DFT results

When YPdAs (F-43m) is calculated with r2SCANh, the computed Eg is 0.94 eV.